* gallium antimonide (GaSb), Ir at the Ga position, chemical potentials referenced to the elemental phases: r2SCAN+rVV10 with HSE06 band edges (remark: an unsure finite-size correction; not checked against measurements) formation energy with Fermi level in mid gap 1.80 eV, most stable charge with Fermi level in mid gap 0.00 e
* Al1 In1 P2 [P-4m2], Na interstitial, chemical potentials referenced to the elemental phases: HSE (remark: a lower state may be missing; not checked against measurements) formation energy with Fermi level in mid gap 0.75 eV, most stable charge with Fermi level in mid gap 1 e, formation energy with Fermi level at valence band top (charge +1) -0.39 eV
* zinc-blende ZnS, Si interstitial, chemical potentials referenced to the elemental phases: r2SCAN with HSE06 band edges (remark: a lower state may be missing; the guest may have taken a host atom's site; not checked against measurements) formation energy with Fermi level in mid gap 4.51 eV, most stable charge with Fermi level in mid gap 2 e
* ceria (CeO2) [Fm-3m], B interstitial, chemical potentials referenced to the elemental phases: r2SCAN with HSE06 band edges (remark: a lower state may be missing; not checked against measurements) formation energy with Fermi level in mid gap -2.07 eV, most stable charge with Fermi level in mid gap 3 e